Simulation summary

Compound	Space group	Case	Method	Result
tetragonal Cd2OTe	I-42d, #122	neutral Va_Cd center, 32-atom supercell, elemental reference states	r²SCAN	defect formation energy 2.17 eV
(10-10) hexagonal palladium tin telluride Pd6SnTe2 surface	P-62m, #189	t_film = 6.4 Å	GGA-PBEsol	mean distance to the nearest neighbour 2.640 Å; distance between the film's outermost nuclei 4.426 Å; shortest distance between two atoms 2.609 Å
MgMoRh2	P4/mmm	neutral Rh-on-Mo antisite, 32-atom cell	r²SCAN	mean outward shift of the defect site's first shell of neighbours -0.012 Å; largest shift of a host atom 0.018 Å
monoclinic Ag2InGaSe2Te2	C2, #5	-	HSE	computed smallest direct gap 1.132 eV
Sr4PbS5	I4/mmm	(100) surface, 4.2 Å film	HISS	computed smallest direct gap 3.355 eV
Au5Ga2Ge2	C2/m	(100) surface, 10.7 Å film	r²SCAN	density of states within about 0.2 eV of the Fermi level 0.372 states/eV per atom
SrBiO2Cl	P21/m	-	r²SCAN	energy of formation -2.23 eV per atom
trigonal Ni5Cu7 intermetallic	P3m1, #156	-	r²SCAN	density of states within about 0.4 eV of the Fermi level 0.723 states/eV per atom; spin polarisation near the Fermi level -51.36 %; largest spin moment on one atom 0.636 μB